Crystal	Space group	Method	Result
LiNbCl6	R-3	r2SCAN+rVV10	density-of-states mass of conduction electrons 4.3 m_e; effective density of states in the conduction band at 300 K 2.2e+20 cm⁻³; energy offset of the second conduction band from the first 0.13 eV; effective mass of holes 2.6 m_e; density of states effective mass of holes 6.2 m_e; 300 K effective density of valence-band states NV 3.9e+20 cm⁻³
KCoFe2Cl8	P1	r2SCAN+U+rVV10	density-of-states mass of conduction electrons 11 m_e; effective density of states in the conduction band at 300 K 9e+20 cm⁻³; energy separation to the next conduction band of the same spin 0.03 eV; energy separation to the opposite-spin conduction band minimum 1.24 eV; effective mass of holes 14 m_e; density of states effective mass of holes 8.0 m_e
Na2Te2O7	Imma	r2SCAN meta-GGA	density-of-states mass of conduction electrons 0.45 m_e; effective density of states in the conduction band at 300 K 7.5e+18 cm⁻³; energy offset of the second conduction band from the first 3.08 eV; effective mass of holes 5.5 m_e; density of states effective mass of holes 11 m_e; 300 K effective density of valence-band states NV 9.1e+20 cm⁻³
Ca5Zr3F22	P21212	r2SCAN meta-GGA	density-of-states mass of conduction electrons 29 m_e; effective density of states in the conduction band at 300 K 4e+21 cm⁻³; energy offset of the second conduction band from the first 0.00 eV; effective mass of holes 10 m_e; density of states effective mass of holes 10 m_e; 300 K effective density of valence-band states NV 8.2e+20 cm⁻³